Compound  Symmetry  Functional  λ$_{dip}$ (reflectance) [nm]  Reflectivity at the dip [%]
BaPtAg2In4  R-3m  r2SCAN  390  52
SnLa$_4$As$_2$Se  P2/m, #10  r2SCAN+rVV10  650  31
Al2Au2Pr  P4/nmm, tetragonal  r2SCAN  400  40
lanthanum tin telluride (LaSnTe)  I4/mmm, #139  r2SCAN+rVV10  550  29